Simulation summary

ordered Al0.5In0.5 (P4/mmm) | PET-OMAD-S (machine-learned potential) (remark: doubtful: the cell and its end members may not have kept one structure) | ΔH_mix from the Fm-3m end members Al and In 162.3 meV per atom
AlIn3 (Pm-3m) | PET-OMAD-S (machine-learned potential) (remark: doubtful: the cell and its end members may not have kept one structure) | ΔH_mix from the Fm-3m end members Al and In 110.9 meV per atom